Within r2SCAN molecular dynamics, the recoil ejection of HfF5 from the surface of monoclinic HfO₂(1̄11), starting from the bare surface, with 2 F put in place of O at 10.7 per nm² (kick along the outward normal to the group HfF5 as a whole with ligands that it shared with its neighbours, which has 2 Hf-F and 3 F-Hf bonds to the surface and whose Hf lies 1.89 Å below the highest atom, 1.31 nm² cell at 0 K, one trajectory after a recoil of 8.789 eV, the departing fragment being the kicked atoms with any ligands that hung on them, less any that have broken away) (remark: may be off, as the trajectory didn't conserve energy well) is found to have a spin moment integrated in the departing fragment's atomic spheres at 23.04 fs of 0.00 μB, a spin moment integrated in the departing fragment's atomic spheres at 47.04 fs of 0.00 μB, a spin moment integrated in the departing fragment's atomic spheres at 80.04 fs of 0.00 μB, a spin moment integrated in the departing fragment's atomic spheres at 121.62 fs of 0.00 μB, a spin moment integrated in the departing fragment's atomic spheres at 177.3 fs of 0.00 μB and a spin moment integrated in the departing fragment's atomic spheres at 242.74 fs of 0.00 μB. Within r2SCAN on HSE06 geometries, the N–Cl complex (NO–ClO) in monoclinic ZrO₂ (space group P2₁/c) (charge +1, spin 1/2, on the O site with 3 Zr at a mean 2.09 Å and the O site with 3 Zr at a mean 2.09 Å, about C1 symmetry, nucleus: Zr with 5 O at 2.04 to 2.24 Å, 1 N at 2.16 Å and 1 Cl at 2.63 Å, 2.16 Å from the atom with the most spin) (remark: this charge is never the stable one; the isotropic part is numerically unsure by about 3 MHz; the isotropic part lacks core polarization; in a test radical the isotropic part was over 25% off the all-electron value) is found to have a ⁹¹Zr isotropic hyperfine coupling constant of 15.1 MHz. An O atom (neighbours Zn at 1.91 Å (which has 4 O), Zn at 1.99 Å (4 O), Zn at 2.02 Å (4 O), Zn at 2.49 Å (5 O)) in amorphous Ga-Zn-O with Ga:Zn = 1:5 (quenched sample no. 7, free of defects, convolved with a 1 eV broadening function, energies calibrated on the observed peak of ZnO) was studied in r2SCAN with half a core hole (remark: such values missed their lab check; a learned potential made the glass), where its O K-edge onset energy (σ = 0.25 Mb) equals 531.26 eV, its center of gravity of the O K-edge absorption from 528 to 548 eV equals 538.36 eV, its position of the 1st of 2 absorption peaks at the O K edge equals 533.9 eV and its O K-edge photoabsorption peak location (no. 2 of 2) equals 537.4 eV. an antiparallel bilayer of GaSe-type InS on SnSe2 midway between AbC AccA and AbC BaaB stacking (bottom-up stacking notation, uppercase anions, strained into a commensurate 1×1 cell) was studied in rev-vdW-DF2 (remark: not checked against measurements), where its electrostatic potential jump from the vacuum below to the vacuum above equals 2.7 mV. Within RPBE//r2SCAN+rVV10, the etch step (*O)2SiCl2 + HCl(g) + H2O(g) → (*O)SiCl3 + *OH + H2O(g) (HCl breaking the Si-O back bond, with H2O as the proton's relay; once the site has reacted with 1 HCl) on α-cristobalite SiO2(101) with 4.9 Cl per nm² (1.63 nm² cell) (remark: not checked against measurements; a better way to the gas may need less) is found to have an E_des of the gaseous product of 0.07 eV. O_i defect in amorphous In-Ga-Zn oxide, cation ratio In:Ga:Zn = 5:1:6 (avg. over sites) was studied in HSE06 (relaxed in HSE06) (remark: a learned potential made the glass; not checked against measurements, and a related check on crystals missed), where its effective correlation energy U equals -0.96 eV. An ordered alloy with W substituting for 1 of 16 Mo atoms in Mo (space group Im3̄m) (neutral Mo₁₅W supercell, space group Pm-3m, uniaxial tension along [100], transverse stresses relaxed) was studied in r2SCAN meta-GGA, where its ε_trans (⊥ load, ⊥ [010]) at ε_axial = +1% equals -0.2 %, its ε_trans (⊥ load, ⊥ [010]) at ε_axial = +2.5% equals -0.6 %, its ε_trans (⊥ load, ⊥ [010]) at ε_axial = +5% equals -1.2 %, its ε_trans (⊥ load, ⊥ [010]) at ε_axial = +7.5% equals -1.8 %, its ε_trans (⊥ load, ⊥ [010]) at ε_axial = +10% equals -2.4 % and its ε_trans (⊥ load, ⊥ [010]) at ε_axial = +12.5% equals -3.2 %. Within optB88-vdW on rev-vdW-DF2 geometries, an ordered monolayer of C6H6O (R-OH → RO* + ½ H2, R = phenyl) on pristine (110) face of NiAl (molecules packed at 4.33 per nm², 2 to a cell) (remark: not checked against measurements) is found to have a ΔE_rxn per molecule (vs uncoated surface + gas, negative if favourable) of -1.41 eV. The Al–Ag complex (AlZn–AgZn) in wurtzite ZnO (space group P6₃mc) (charge +1, spin 1/2, about C1 symmetry, nucleus: O with 3 Zn at 1.95 to 1.97 Å and 1 Ag at 2.10 Å, 2.1 Å from the atom with the most spin) was studied in HSE06 hybrid DFT, where its isotropic part of the ¹⁷O hyperfine tensor equals -21.7 MHz, its ¹⁷O anisotropic HFCC A_aniso (A∥ = A_iso + 2A_aniso) equals -24.5 MHz, its ¹⁷O quadrupole coupling constant equals -2.28 MHz, its ηQ equals 0.16, its net spin within the atom's Voronoi cell equals 0.145 electrons and its spin-up minus spin-down s occupation in the atom's PAW sphere equals 0.004 electrons. Within ωB97M-V/SMD//B3LYP-D4, the third intermediate in the aqueous cleavage of the Si-N bond of SiF3-NHSi(NH2)3 (a cluster model of silicon nitride) by F⁻ (3 further explicit waters, etchant at 1 mol/L, associative path; at this point: adduct) is found to have a Si–N(leaving group) Wiberg bond index of 0.58, an IAO-derived charge of the silicon center of 1.92 e, an IAO partial charge of the leaving nitrogen atom of -1.20 e and a Si-O WBO (newly formed bond) of 0.52. Within binary-encounter-Bethe (BEB) theory on Hartree-Fock orbitals with an ωB97M-V threshold, gaseous Zr(vinyl)(OMe)3 (name: trimethoxo(vinyl)zirconium) (remark: not checked against measurements) is found to have a total electron-impact ionization cross section at 10 eV of 0.211 Å² and a total electron-impact ionization cross section at 12 eV of 0.901 Å². bond-breaking attack by aqueous H₂O₂, whose O–O bond stays intact, on the Ge–O bond of the Ge-silicate model cluster GeF₃–OSi(OH)₃ (associative pathway, 3 additional explicit waters, etchant concentration 1 mol/L) was studied in PBE0-D3(BJ)/SMD//B3LYP-D4 (remark: this method missed its lab check), where its free energy of the Ge–O bond-breaking transition state TS4 relative to the isolated reactants at 25 °C equals 8.7 kJ mol⁻¹ and its Gibbs free energy change from the separated reactants to the product complex at 25 °C equals -4.7 kJ mol⁻¹. Within PBE0-D3(BJ)/SMD//B3LYP-D4, the aqueous cleavage of the Si-O bond of Si(OH)2-O in the ring Si(OH)2O(SiH2O)4 (a cluster model of SiO2) by F⁻ with NH4⁺ (1 M pre-complexed etchant, +3 explicit H2O, associative route) (remark: this method missed its lab check) is found to have a relative Gibbs energy of the pre-reactive complex (25 °C, separated reactants as zero) of -0.5 kJ mol⁻¹, a ΔG of TS1 for Si-F bond formation at 25 °C with respect to the separate reactants of 38.2 kJ mol⁻¹, a ΔG of the adduct intermediate with respect to the separate reactants at 25 °C of 20.0 kJ mol⁻¹, a relative free energy of TS2 at 25 °C (Si-O cleavage, separated reactants taken as zero) of 58.0 kJ mol⁻¹ and a Gibbs free energy change from the separated reactants to the product complex at 25 °C of 21.6 kJ mol⁻¹. Within ωB97X-D3(BJ), the protonolysis reaction BHBr₂(g) + H₂(g) → BH₂Br(g) + HBr(g) is found to have a length of the reacting B–Br bond in the first reactant of 1.89 angstrom, a B–Br Mayer bond order in the first reactant (reacting bond) of 1.34, a first reactant's Hirshfeld charge on boron of 0.12 e, a length of the H-H bond of the second reactant that undergoes reaction of 0.76 angstrom and an order of the reacting hydrogen-hydrogen bond in the second reactant from Mayer analysis of 1.00. Ir(acac)(CO)₂* → Ir(acac)(CO)* + CO* on Ir(211) with 2.2 B per nm² preadsorbed (1.82 nm² cell, acac: acetylacetonate) was studied in optB88-vdW//rev-vdW-DF2 (remark: the same calculation in rev-vdW-DF2 missed its lab check on clean surfaces' barriers), where its intrinsic activation energy of the surface step, from the adsorbed reactant equals 0.21 eV and its apparent activation barrier, referenced to the gas-phase reactant equals -3.33 eV. Within HSE06 hybrid DFT, oxygen vacancy in amorphous In–Sn–O (In:Sn = 5:1) (average over 5 sites with 2 In + 1 Sn around the O site, EF at the CBM, relative to ½O₂) (remark: a learned potential made the glass; not checked against measurements; some of its traps are shallow in r2SCAN, and may ionise in a larger cell; at some sites another trap is over 1 eV lower) is found to have a charged-state formation energy (q = 0) of 3.02 eV. A Zn atom (bonded to 4 O at 1.98 to 2.09 Å) in amorphous In-Zn-O with In:Zn = 1:1 (pristine, quenched model 6) was studied in LAK on r2SCAN geometries (remark: such values missed their lab check; a learned potential made the glass), where its electric quadrupole interaction constant C_Q(⁶⁷Zn) equals 25.8 MHz. Within r2SCAN meta-GGA, the H–Sn complex (Hᵢ–Sn_In) in ZB InP (charge 0, C3v symmetry, local vibrational mode: the highest of 4, mainly a stretch of P-H) is found to have a 1D anharmonic fundamental frequency along this mode of 2109 cm-1, an anharmonic v = 0 → 2 transition wavenumber of 4112 cm-1, an anharmonic fundamental ν01 after H → D isotopic substitution of 1533 cm-1, a frequency ratio r = ω_H/ωD including anharmonicity of 1.376 and a relative anharmonic correction to the harmonic frequency of -4.8 %. Within RPBE, grain-boundary Cu in fcc Al (Σ19 symmetric tilt, (331) plane, [11̄0] axis) (areal solute density 1/0.87 nm⁻²) (remark: the same calculation in r2SCAN missed its lab check) is found to have an E_seg at the most favorable segregation site, relative to a substitutional site in bulk Al (negative if bound) of -0.29 eV. oxygen interstitial near the heterointerface of an amorphous HfO₂ film on amorphous InGaZnO₄ (3.8 Å into a-HfO₂ from interface 1, q = +2: 3 Hf neighbours, q = -2: 1 Ga + 2 Hf + 1 In neighbours) was studied in HISS (remark: one site in one model; a metastable level in HSE06; the defect moves or rebonds away from this site; its depth differs with its charge; the same calculation in HSE06 missed its lab check), where its -1/-2 CTL referenced to the VBM of amorphous InGaZnO₄ equals 1.54 eV. gaseous In(CF3)2 (name: bis(trifluoromethyl)indium) was studied in binary-encounter-Bethe (BEB) theory on G0W0 levels//ωB97X-D3(BJ) (remark: not checked against measurements), where its electron-impact ionisation rate coefficient for Maxwellian electrons at kT = 2 eV equals 1.8e-16 m³/s, its electron-impact ionisation rate coefficient for Maxwellian electrons at kT = 3 eV equals 1.4e-15 m³/s, its electron-impact ionisation rate coefficient for Maxwellian electrons at kT = 5 eV equals 1e-14 m³/s and its electron-impact ionisation rate coefficient for Maxwellian electrons at kT = 10 eV equals 6.7e-14 m³/s. Cleavage along a (100) plane doped with Ni at Ti sites in cubic TiN (space group Fm3̄m) (2.79 Ni/nm² (1 per 4 in-plane primitive cells), charge-neutral cell, cleaved between planes 2.12 Å apart, Ti and N in the outermost layer of both faces) was studied in r2SCAN meta-GGA, where its unrelaxed E_sep (opening δ = 0.25 Å) equals 0.447 J m⁻², its unrelaxed E_sep (opening δ = 0.38 Å) equals 0.834 J m⁻², its unrelaxed E_sep (opening δ = 0.45 Å) equals 1.049 J m⁻², its unrelaxed E_sep (opening δ = 0.65 Å) equals 1.623 J m⁻², its unrelaxed E_sep (opening δ = 0.9 Å) equals 2.215 J m⁻² and its unrelaxed E_sep (opening δ = 1.4 Å) equals 2.912 J m⁻². Within transition-state theory on RPBE with r2SCAN+rVV10's prefactor, a single In atom adsorbed at a close-packed step of Au(100) (remark: the same calculation in r2SCAN+rVV10 missed its lab check on barriers) is found to have a hop frequency per pathway along the bottom of the step at 25 °C of 8e+08 s⁻¹, a hop frequency per pathway along the bottom of the step at 100 °C of 4.1e+09 s⁻¹, a hop frequency per pathway along the bottom of the step at 250 °C of 2.7e+10 s⁻¹ and a hop frequency per pathway along the bottom of the step at 400 °C of 7.5e+10 s⁻¹. the reaction Ru(Me-amd)2(CO)2* → Ru(CH3NC(CH3)NCH2)(Me-amd)(CO)2* + H* on Ru(0001) precovered with 1.3 Me-amd per nm² (1.59 nm² cell, Me-amd: N,N'-dimethylacetamidinate) was studied in rev-vdW-DF2 (remark: this method missed its lab check on clean surfaces' barriers; the search may have missed a lower arrangement of the layer; the clean surface was searched harder than the layer), where its difference in gas-referenced transition-state energy between the covered and clean surfaces (covered − clean) equals 0.48 eV. Mn on Mg's site in MgO (space group Fm-3m) (charge +1, spin 2, about D4h symmetry, nucleus: Mn with 6 O at 1.98 to 2.17 Å, part of the defect and with the most spin) was studied in HSE06 hybrid DFT (remark: not checked against measurements), where its ⁵⁵Mn quadrupole coupling constant CQ equals -58.6 MHz and its ηQ equals 0.00. HCOO adsorbed on Rh(111) precovered with 1.3 acac per nm² (1.57 nm² cell, acac: acetylacetonate) was studied in rev-vdW-DF2, where its Bader charge on the adsorbate (net) equals -0.54 e, its adsorbate-induced work function change equals -0.08 eV and its harmonic ν_max of the adsorbate equals 2930 cm-1. Within ωB97X-D3(BJ), the product complex of the gas-phase silylation Pt(acac)2 + SiHCl3 → Pt(SiCl3)(acac) + Hacac (singlet; Hacac: acetylacetone (enol), acac: acetylacetonate) is found to have a S − ΣS(free reactants) at 298 K, 1 bar of -151.0 J/(mol K) and an overall charge on the first reactant's atoms by Hirshfeld (stockholder) partitioning of 0.13 e. Within PBEsol on r2SCAN geometries, Os migration by the vacancy mechanism in Ti5Si3 (space group P63/mcm) (on Ti's site, paired with a vacancy of Ti) (remark: the same calculation in r2SCAN missed its lab check) is found to have an activation energy for diffusion with a frozen-in vacancy concentration of 3.11 eV. inward migration of nitrogen at the Si/Ti-terminated (210) surface of TiSi (axes b < c < a, 1.0 N atoms/nm², from its most stable site on the surface to that up to 2.15 Å deep) was studied in RPBE on rescaled rev-vdW-DF2 geometries (remark: not checked against measurements; a lower route may have been missed), where its effective barrier for the overall process, ZPE not included equals 1.39 eV. An O atom (bonded to 1 In and 3 Zn at 1.97 to 2.24 Å) in amorphous In-Zn-O with In:Zn = 1:3 (pristine, quenched model 6) was studied in r2SCAN with semicore states (remark: such values missed their lab check; a learned potential made the glass), where its C_Q(¹⁷O) equals -2.32 MHz. Within r2SCAN ΔSCF, an O atom (of a hydroxyl; neighbours In at 2.08 Å (which has 4 O), In at 2.31 Å (5 O); H at 0.968 Å; 0.97 Å from the defect) at interstitial H (charge -1; as a hydroxyl; nearest metals In at 2.7 Å, In at 2.8 Å, In at 2.9 Å, In at 3.2 Å and In at 3.7 Å) in In₂O₃ (amorphous) (remark: a learned potential made the glass; metals trap two of the electrons, and in HSE06 such forms are almost never as stable as charge +1; without the cell's charged background, about 0.2 eV higher per unit of positive charge) is found to have an O 1s XPS binding energy shift vs. the mean over O atoms in the defect-free film of 0.93 eV. COH* → OH* + C* on the Si-terminated (210) facet of HfSi in the b < c < a axis setting was studied in harmonic transition-state theory on optB88-vdW//rev-vdW-DF2 (remark: the same calculation in rev-vdW-DF2 missed its lab check on barriers), where its decadic logarithm of the forward rate coefficient in s⁻¹ at 200 °C equals 7.6, its decadic logarithm of the forward rate coefficient in s⁻¹ at 300 °C equals 8.6 and its decadic logarithm of the forward rate coefficient in s⁻¹ at 400 °C equals 9.3.